DFT results

Compound & Space group & System & Functional & Result \\
\hline
chalcopyrite ZnSnN2 & I-42d & at 5 GPa & GGA-PBEsol & lowest optical-branch frequency at the BZ center (negative for an imaginary mode) 135.0 cm^-1 \\
Be3HgS2Se2 & Fmm2 & - & GGA-PBEsol & electron band mass 0.26 m_0 \\